First-principles data

Task: estimate the TM result for a (100) film of Pt4In (about 9 Å thick ({310} on the underlying cubic axes), with Pd for the outermost Pt).
Answer: electron work function 4.70 eV

Task: estimate the r2SCAN+SOC result for the (10-10) face of hexagonal Nb<sub>3</sub>Ti<sub>3</sub>Ge<sub>2</sub>Si (P-62m) (5.9 Å film).
Answer: electron work function 3.93 eV

Task: estimate the BEEF-vdW result for the (101) face of tetragonal Cr<sub>4</sub>Mo (I4/m) (10.6 Å film).
Answer: electron work function 4.28 eV

Task: estimate the DFT (r2SCAN) result for the (11-20) face of hexagonal RhMnAs (P6<sub>3</sub>mc) (6.0 Å film).
Answer: electron work function 4.60 eV

Task: estimate the HSE12s result for the (11-20) face of rhombohedral ZrCrCN (R3m) (4.7 Å film) (remark: not the ground state; doubtful: this k-mesh is coarse for a metal).
Answer: electron work function 3.66 eV

Q: What does HISS give for the (100) surface of SrMg2InSn (I4mm) (9.3 Å film) (remark: doubtful: the k-mesh, or the interpolation on it, may be too coarse)?
A: The electron work function is 3.50 eV.

Q: What does DFT-PBEsol give for the (001) surface of TiMnSb (Pnma) (11.7 Å film)?
A: The electron work function is 4.33 eV.

Q: What does DFT (r2SCAN) give for the (110) face of cubic Zn<sub>2</sub>TiMg (Fm-3m) (11.1 Å film)?
A: The electron work function is 4.39 eV.

Task: estimate the hybrid DFT (HSE06) result for a 2D sheet of monoclinic MnTi<sub>2</sub>Te<sub>6</sub> (C2/m) (2 layers).
Answer: electron work function 5.04 eV

Task: estimate the DFT-PBEsol result for the (110) face of orthorhombic Pd<sub>3</sub>V<sub>2</sub> (Cmcm) (8.9 Å film).
Answer: electron work function 4.06 eV

Q: What does DFT-PBEsol give for the (10-10) face of hexagonal Mn<sub>3</sub>Ti<sub>2</sub>Si (P6<sub>3</sub>/mmc) (8.2 Å film)?
A: The electron work function is 4.39 eV.

Q: What does DFT-PBEsol give for the (11-20) face of rhombohedral CuNi<sub>2</sub>Y (R-3m) (8.1 Å film)?
A: The electron work function is 4.17 eV.

Q: What does DFT-PBEsol give for the (100) face of orthorhombic WV<sub>2</sub>TiN<sub>2</sub> (Imm2) (5.9 Å film)?
A: The electron work function is 3.96 eV.

Q: What does DFT (r2SCAN) give for the (010) face of monoclinic Al<sub>3</sub>Mn<sub>2</sub>Si<sub>2</sub> (Cm) (4.5 Å film) (remark: doubtful: the cell isn't fully relaxed)?
A: The electron work function is 4.24 eV.

Q: What does DFT (LDA) give for the (0001) face of rhombohedral V<sub>3</sub>N<sub>2</sub> (R-3c) (9.4 Å film)?
A: The electron work function is 5.39 eV.

Task: estimate the DFT (r2SCAN) result for the (11-20) face of rhombohedral InTi<sub>2</sub>S (R3m) (5.0 Å film).
Answer: electron work function 3.73 eV